DFT results

| formula | space group | system | method | remark | result |
|---|---|---|---|---|---|
| CuI adsorbed on Al/Cu-terminated η2-CuAl(001) (axes b < c < a) | - | - | RPBE//rev-vdW-DF2 | the same calculation in rev-vdW-DF2 missed its lab check on binding energies | G_ads (harmonic), 10 Pa, 200 °C -1.36 eV; G_ads (harmonic), 10 Pa, 300 °C -1.12 eV; G_ads (harmonic), 10 Pa, 400 °C -0.88 eV |
| monoclinic gallium sesquioxide | - | Ca-In pair (Ca_Ga–In_Ga), charge +1, spin 1, on the Ga site with 6 O at a mean 2.00 Å and the Ga site with 6 O at a mean 2.00 Å, about C1 symmetry, nucleus: Ga with 6 O at 1.93 to 2.07 Å, 5.26 Å from the atom with the most spin | r2SCAN on HSE06 geometries | the isotropic part lacks core polarization; in a test radical the isotropic part was over 25% off the all-electron value | isotropic hf interaction constant a of ⁶⁹Ga -22.4 MHz; Ga-69 dipolar hyperfine constant A_dip (A∥ = A_iso + 2A_dip) -0.30 MHz |
| gas-phase formation of SnClI3 and HCl from SnCl2I2 and HI by protonolysis | - | - | ωB97X-D3(BJ) | - | r_Sn–I (new bond in product 1) 2.61 Å; Mayer bond index for the Sn-I bond formed in the first product 1.09; partial atomic charge (Hirshfeld) on Sn in product 1 0.35 e; H-Cl distance (new bond, second product) 1.28 Å; BO_Mayer(H–Cl) of the new bond in product 2 0.99 |
| In-Ga-Zn oxide (amorphous, 5:1:3 metal atomic ratio) | - | O atom (bonded to 1 In, 1 Ga and 1 Zn; 3.23 Å from the defect) at interstitial H (charge +1; as a hydroxyl; nearest metals Ga at 2.5 Å, In at 2.6 Å, In at 2.6 Å, In at 2.9 Å and In at 3.1 Å) | LAK on r2SCAN geometries | such values missed their lab check; a learned potential made the glass | ¹⁷O C_Q 4.72 MHz |
| carborundum (SiC) | P63mc | Ni substituting for Si at the C-core basal-plane 90° Shockley partial, 4H polytype, Burgers vector 1/3⟨1-100⟩, line along ⟨11-20⟩, glide plane (0001), core structure: glide set, with the single-period reconstruction, one defect per 12.3 Å of line | HSE06 on r2SCAN geometries | not checked against measurements | stable q (core site, E_F − E_V = E_g/2) 0.00 e; most stable charge state in the bulk with the Fermi level at mid-gap -1 e; charge transition level ε(+1/0) at the dislocation core, relative to the bulk VBM 0.54 eV; charge transition level ε(0/-1) at the dislocation core, relative to the bulk VBM 1.69 eV; charge transition level ε(-1/-2) at the dislocation core, relative to the bulk VBM 2.23 eV; (+1/0) transition level above the bulk valence band maximum for the defect in bulk material 0.40 eV |
| BBr_ads → B_ads + Br_ads on the (111) surface of molybdenum | - | - | harmonic transition-state theory on rev-vdW-DF2 | this method missed its lab check on barriers; no saddle, as the path falls straight to the products; a reactant or product has no intact minimum | log10 k_b (s⁻¹ per site, unit coverages) at 300 °C -34.0 |
| ordinary bond between two Ge atoms near the GeO2/Ge(001) boundary in model 2 | - | 0.0 Å into the Ge from interface 1, at a site bonded to 3 Ge + 1 O | HSE06 hybrid DFT | one site in one model; shallow levels aren't counted | equilibrium charge state for any Fermi level position in the Ge gap 0.00 e |
| hydroxylated anatase TiO2(001) surface (4.7 terminal OH/nm²) | - | C atom (in C6H18N3Ti; bonded to 3 H and N; one of 6 alike) of the adsorbed product of the step O-H* + Ti(NMe2)4 → O-Ti(NMe2)3* + HNMe2, θ = 0.78 nm⁻² | r2SCAN ΔSCF on r2SCAN+rVV10 geometries | not checked against measurements; the real surface's full reconstruction is left out; the product may have lower forms | C 1s core-level shift referenced to C with 3 H neighbours and one N neighbour in Ti(NMe2)4 vapour, averaged over 8 such atoms -0.19 eV; initial-state part of the C 1s shift (relative to C bonded to 3 H and N in gaseous Ti(NMe2)4, a mean over 8 such atoms) 0.76 eV; final-state (screening) part of the C 1s shift (relative to C bonded to 3 H and N in gaseous Ti(NMe2)4, a mean over 8 such atoms) -0.95 eV |